First-principles data

Task: estimate the r2SCAN + Landauer transport result for W at the Σ3 [1-10] symmetric tilt grain boundary with (111) boundary plane in bcc Mo (substituted for Mo, areal solute concentration 1.45 atoms/nm²) (remark: this method missed its lab check on pure metals' clean boundaries; the solute hardly binds there; the solute's site lies off the boundary plane; may not be converged).
Answer: specific resistance added to the clean boundary's 0.007 fΩ m², specific resistance 0.794 fΩ m², mean electron reflection probability 49.0 % and Landauer conductance per area 0.6171 ×10¹⁵ S/m²